Calculated properties

Within DD-r²SCAN, the v$_{N}$-Zn$_{Ga}$ complex in gallium(III) nitride (net spin 0 μB at charge +2 and 1 μB at charge +1) (remark: one charge is never the lowest (negative U); from an extrapolated curve; such barriers missed their lab check, and real ones can be far lower) is found to have a classical e⁻ capture barrier (CCD curve crossing, q$_{initial}$ = +2) of 0.61 eV.

Within hybrid DFT (HSE06), the v$_{Si}$-Zr$_{Si}$ complex in alpha-quartz silicon dioxide (P3$_{2}$21) (net spin 1 μB at charge +1 and 0 μB at charge 0) (remark: from an extrapolated curve; such barriers missed their lab check, and real ones can be far lower) is found to have a classical barrier to hole trapping by the defect in charge state 0, from configuration-coordinate curves of 0.04 eV and a hole capture barrier from Marcus theory (initial charge state 0) of 0.06 eV.

The point defect Pb$_{Cd}$ in cadmium(II) telluride (net spin 1 μB at charge +1 and 0 μB at charge 0) was studied in DD-r²SCAN (remark: from an extrapolated curve; such barriers missed their lab check, and real ones can be far lower), where its classical e⁻ capture barrier (CCD curve crossing, q$_{initial}$ = +1) equals 0.93 eV.

Within DD-r²SCAN, the v$_{O}$-Ti$_{In}$ complex in bixbyite indium sesquioxide (on the In site with 6 O neighbours at a mean 2.19 Å, net spin 1 μB at charge +2 and 0 μB at charge +1, in a metastable form at charge +1) (remark: a lower state was found; one charge is never the lowest (negative U); the pair isn't bound at some charges; the host also self-traps holes; such barriers missed their lab check, and real ones can be far lower) is found to have a classical barrier to hole trapping by the defect in charge state +1, from configuration-coordinate curves of 1.42 eV.

The v$_{C}$-Ge$_{Si}$ complex in 4H-carborundum (P6$_{3}$mc) (on the hexagonal site of Si and the quasi-cubic site of C, net spin 1 μB at charge +1 and 0 μB at charge 0) was studied in HISS (remark: a lower electronic state was found; from an extrapolated curve; such barriers missed their lab check, and real ones can be far lower), where its classical e⁻ capture barrier (CCD curve crossing, q$_{initial}$ = +1) equals 0.38 eV.

Within DFT (r2SCAN), interstitial H next to interstitial O in β-Ga2O3 (C2/m) (net spin 1 μB at charge 0 and 0 μB at charge -1, in a metastable form at charge -1) (remark: one charge is never the lowest (negative U); the carrier changes its orbital on the way; the host also self-traps holes; from an extrapolated curve; such barriers missed their lab check, and real ones can be far lower) is found to have a classical barrier to hole trapping by the defect in charge state -1, from configuration-coordinate curves of 0.01 eV.

The point defect v$_{In}$ in indium gallium zinc oxide (P2/m) (with its cations ordered, on the In site with 6 O neighbours at a mean 2.19 Å, net spin 1 μB at charge 0 and 2 μB at charge -1, in a metastable form at charge 0) was studied in hybrid DFT (HSE06) (remark: may be a broken-symmetry spin state; one charge is never the lowest (negative U); the carrier's state changes on the way, so the curve is extrapolated; the carrier changes its orbital on the way; from an extrapolated curve; such barriers missed their lab check, and real ones can be far lower), where its classical e⁻ capture barrier (CCD curve crossing, q$_{initial}$ = 0) equals 0.25 eV.

Within DFT (r2SCAN), the v$_{N}$-P$_{Si}$ complex in β-trisilicon tetranitride (on the N site with 3 Si neighbours at a mean 1.74 Å, net spin 0 μB at charge 0 and 1 μB at charge -1) (remark: one charge is never the lowest (negative U); from an extrapolated curve; such barriers missed their lab check, and real ones can be far lower) is found to have a classical e⁻ capture barrier (CCD curve crossing, q$_{initial}$ = 0) of 0.06 eV and a classical barrier to hole trapping by the defect in charge state -1, from configuration-coordinate curves of 1.44 eV.